bulk solid AlF₃ (space group R-3c), etch reaction AlF3(s) + 3 Hacac(g) → Al(acac)3(g) + 3 HF(g)
functional: rev-vdW-DF2//r²SCAN+rVV10
remark: only r2SCAN+rVV10 has a lab check's verdict
total reaction energy per atom removed: 1.93 eV

β-silicon nitride (space group P6₃/m, no. 176), Mg_Si center, q = -2, defect density 1×10²⁰ cm⁻³, without phonon-carrier scattering, orientational average
functional: HSE06 (partly with r²SCAN force constants) + T-matrix and Boltzmann transport
remark: the same calculation in r2SCAN missed its lab check on dopants that give free carriers; this method makes the pure crystal's conductivity far too high
lattice thermal conductivity at room temperature with defect scattering from the mass difference only: 202 W m-1 K-1

densified amorphous SiO2, one NH3 molecule, at one cell's bottleneck, in a ring of 11 Si and 11 O atoms, centred 2.13 Å from the nearest atom of the undisturbed glass, closest contact H to O 1.93 Å
functional: rev-vdW-DF2 on r²SCAN+rVV10 geometries
remark: not checked against measurements; the glass is a bond-switching model; a lower path may be missing
permeation energy barrier ΔE_perm (top of the easiest pathway through the glass, with the free gas as zero): 0.92 eV
activation energy for diffusion, from the most stable site to the top of the easiest path through the glass: 1.38 eV

Ge–Si oxidation by HO₂⁻(aq) in SiGe modeled as the GeH(GeH₃)₂-SiH₃ cluster, with 3 more explicit water molecules and 1 mol dm⁻³ etchant, oxidation in more than one step, not the most favourable route found
functional: r²SCAN-D4/SMD//B3LYP-D4
remark: this method missed its lab check; ωB97M-V's barriers for Ge and SiGe are far above those from measured etch rates
maximum Gibbs energy rise from the reactants or any minimum to a later transition state at 25 °C: 31.5 kJ/mol

the reaction CH3CCH* → CH2CCH* + H* on Al/Sc-terminated Al3Sc(111)
functional: harmonic transition-state theory on RPBE//rev-vdW-DF2
log10 of the forward rate constant in s⁻¹ at 200 °C: 1.1
log10 of the forward rate constant in s⁻¹ at 300 °C: 3.1
log10 of the forward rate constant in s⁻¹ at 400 °C: 4.5
log10(k_rev/s⁻¹) at 300 °C, per site at unit coverages: 7.1
common logarithm of the reaction probability per molecule striking the surface from the gas at 300 °C: -2.0

wurtzite AlN doped with 16.7% Y on the cation sites, with the dopants aligned in continuous columns along the c axis, monodomain state, Al₄₀Y₈N₄₈ cell at its equilibrium lattice parameters
functional: LDA
remark: the same calculation in r2SCAN+rVV10 missed its lab check
d33: 9.0 pm/V
d31: -3.8 pm/V
d15: -4.5 pm/V
thin-film piezoelectric coefficient d33,f along c, substrate-clamped: 6.07 pm/V

gas-phase ion-pair formation e⁻ + SiF2(OtBu) → SiF(OtBu)⁺ + F⁻ + e⁻
functional: B2GP-PLYP-D3(BJ)//ωB97X-D3(BJ)
remark: not checked against measurements
thermodynamic threshold (T = 0 K): 10.13 eV

amorphous InGaZnO4 of low density (5.53 g/cm³), O atom (bonded to 1 In, 1 Ga and 2 Zn at 1.88 to 2.21 Å), defect-free, quenched sample 5
functional: r²SCAN with semicore states
remark: such values missed their lab check; a learned potential made the glass
¹⁷O quadrupolar coupling constant C_Q: -1.66 MHz

the gas-phase dissociative ionization e⁻ + CH2FCHF2 → CH2FCHF⁺ + F + 2 e⁻, parent molecule: 1,1,2-trifluoroethane
functional: B2GP-PLYP-D3(BJ)//ωB97X-D3(BJ)
remark: this method's mean absolute error is over its lab check's limit
thermodynamic threshold (T = 0 K): 13.47 eV

isolated system of one neutral oxygen atom and one neutral neon atom, lowest state found, impact parameter b = 0, vs. Ecm
functional: scalar-relativistic MP2
remark: not checked against measurements
minimum internuclear distance at a collision energy of 1000 eV: 0.2803 Å
minimum internuclear distance at a collision energy of 3000 eV: 0.1554 Å

hydroxylated wurtzite ZnO(0001), with 5.6 bridging OH per nm², band of the bend of OH bonded to three Zn (the higher in wavenumber of 2 such; 2 modes per cell) at the reacting site before the step O-H* + SiMe3(NMe2) → O-SiMe3* + HNMe2, 1.1 nm² cell
functional: PBEsol
remark: not checked against measurements; the slab has an unscreened polarization field; rough, from few k-points
per-cell infrared absorption intensity summed over x and y in the surface plane: 110 km/mol

clean GaAs(111)A-(2×2) surface, reaction CBr4(g) → CBr3* + Br* (dissociative adsorption; CBr3 goes to the As atom and Br to the Ga atom) at two bonded surface atoms (bare Ga and bare As), A = 1.66 nm² per surface cell
functional: transition-state theory on RPBE//r²SCAN+rVV10
remark: r2SCAN+rVV10 missed its lab check on barriers
log10(rate/s⁻¹) per free site from the gas at 1 Torr, 400 °C: -2.3
log10(rate/s⁻¹) per free site from the gas at 1 Torr, 550 °C: -1.5
log10(rate/s⁻¹) per free site from the gas at 1 Torr, 700 °C: -0.9

Si(OEt)4 adsorbed on fluorinated monoclinic HfO2(001), with 7.6 bridging F per nm², coverage 0.95 per nm², intact
functional: r²SCAN+rVV10
remark: one of several forms of this termination; the surface is metastable, as it has a lower form; at best metastable, as a reacted form is lower in r2SCAN+rVV10
slab deformation energy: 0.74 eV
adsorbate preparation energy: 3.10 eV
adsorbate-surface interaction energy relative to the deformed fragments: -5.85 eV
nonlocal dispersion component of E_ads: -1.04 eV

wurtzite AlN with Sc on 41.7% of the cation sites, with the dopants confined to every second basal plane, stress-free, Al28Sc20N48 cell, single domain
functional: PBEsol
piezoelectric coefficient e33: 2.17 C/m²
piezoelectric coefficient e31: -0.62 C/m²
piezoelectric coefficient e15: -0.30 C/m²
substrate-clamped piezoelectric coefficient (e31,f): -2.13 C/m²

gaseous Co2(CO)8 in the saturated vapor over solid Co2(CO)8, crystal of discrete molecules packed in P21/m, 4 f.u. in the primitive cell
functional: PBE0-D4//rev-vdW-DF2
remark: the same calculation in rev-vdW-DF2 missed its lab check on differences between like compounds; melting and decomposition are ignored; this method overstates metal-organics' vapor pressures, on average over tenfold
mole fraction x at the 1 Torr vapor-pressure temperature: 1

clean TiN(100), reaction C6H9* + H2 → hexyne + H* at a full inhibitor layer of 3-hexyne (bound by hexyne → C6H9* + ½ H2; 2.8 per nm²), 1.78 nm² supercell, gas pressure 10 Pa
functional: transition-state theory on rev-vdW-DF2//r²SCAN+rVV10
remark: r2SCAN+rVV10 missed its lab check on layers' densities and losses
Arrhenius Ea of the reaction from the adsorbed state at 250 °C: 0.58 eV
log10(k/s⁻¹) from the adsorbed state at 250 °C: 6.8
log10 of the backward rate constant (s⁻¹) at 250 °C: 9.1
Arrhenius-form activation energy for release of the gaseous product from the surface at 250 °C: 0.50 eV
log10[k_des(product) (s⁻¹)] at 250 °C: 12.5
lg of the reactive collision probability at the surface at 250 °C: -7.4

aqueous half-reaction [CrO2F4]²⁻ + 3 H⁺ + 3 e⁻ ⇌ [CrF4(OH)(H2O)]²⁻
functional: r²SCAN-D4/SMD//B3LYP-D4 with no outer waters
remark: the same calculation in ωB97M-V/SMD missed its lab check; the method's mean absolute error on like measurements is 0.26 V
standard-state reduction potential referenced to SHE: 1.14 V

dissociative (e,2e) reaction of gas-phase SiH₃(NSi₂H₆) leading to neutral SiH₃ and structurally rearranged NSi₂H₆⁺
functional: ωB97M-V//ωB97X-D3(BJ)
remark: not checked against measurements
thermodynamic threshold (T = 0 K): 10.41 eV

cobalt disilicide (space group Fm3̄m, no. 225), fluorite phase, constant 2 GPa hydrostatic tensile prestress, uniaxial tension along [100] with all other stresses relaxed, stress and strain measured from the prestressed state
functional: r²SCAN
remark: run without spin, though a magnetic state lies lower at the highest stress; past the first instability in r2SCAN
volume change at 45% tensile strain: 20.0 %
volume change at 47.5% tensile strain: 21.5 %
volume change at 50% tensile strain: 23.2 %
volume change at 52.5% tensile strain: 24.8 %
volume change at 55% tensile strain: 26.5 %
volume change at 57.5% tensile strain: 28.3 %

CHCHC(C)O(ads) → CCHC(C)O(ads) + H(ads) on the Ru(101̄5) surface
functional: r²SCAN+rVV10//rev-vdW-DF2
remark: the same calculation in rev-vdW-DF2 missed its lab check
activation energy from the adsorbed reactant: 0.35 eV

reaction Rh(C2H4)2Cp(g) + 49/2 O3(g) → Rh(s) + 9 CO2(g) + 49/2 O2(g) + 13/2 H2O(g)
functional: optB88-vdW//rev-vdW-DF2
remark: this method missed its lab check, putting depositions too far uphill
reaction energy (electronic): -85.36 eV
ΔG at 200 °C with each gas at 1 bar: -94.82 eV
ΔG at 300 °C with each gas at 1 bar: -96.89 eV
ΔG at 400 °C with each gas at 1 bar: -98.91 eV

Cu (space group Fm-3m), P on Cu's site
functional: RPBE + defect scattering theory
Δρ0/c in the dilute limit: 6.95 μΩ cm per at.%

reaction Al(CH3)2(Cp)* → Al(CH3)2* + (Cp)* on Al/Rh-terminated RhAl(110)
functional: optB88-vdW//rev-vdW-DF2
remark: the same calculation in rev-vdW-DF2 missed its lab check; only an estimate, as no saddle converged
activation energy from the adsorbed reactant: 0.18 eV
transition-state energy relative to the gas-phase reactant: -1.99 eV

Ba₂Bi₃ (space group Immm, no. 71), r2SCAN-relaxed structure, a < b < c
functional: r²SCAN
remark: without dispersion, so weakly bound layers or chains may lie too far apart
average carrier speed at the Fermi level: 7.57 ×10⁵ m/s